Hf7Ge16SiO48 [P2] was studied in HSE06 hybrid DFT, where its calculated band gap equals 5.74 eV.